Calculated properties

PBEsol on HSE06 geometries predicts that the aluminum-fluorine pair (Al_Zr–F_O) in monoclinic zirconium dioxide [No. 14] (charge +1, spin 1/2, on the O site with 3 Zr at a mean 2.09 Å, about C1 symmetry, nucleus: Zr with 7 O at 2.03 to 2.32 Å, 2.13 Å from the atom with the most spin) (remark: a lower, rearranged state exists) has a quadrupole coupling eQVzz/h of ⁹¹Zr of -28.7 MHz and a net spin on the atom (in its Voronoi cell) of -0.012 electrons. r2SCAN on HSE06 geometries gives Sc on Hf's site next to a vacancy of O in HfZrO4 [Pc] (polar orthorhombic phase, Hf and Zr in alternate (001) planes, charge 0, spin 1/2, on the O site with 2 Hf and 1 Zr at a mean 2.11 Å, about C1 symmetry, nucleus: Zr with 6 O at 2.02 to 2.22 Å, with the most spin) a quadrupole coupling eQVzz/h of ⁹¹Zr of -60.2 MHz and a net spin on the atom (in its Voronoi cell) of 0.244 electrons.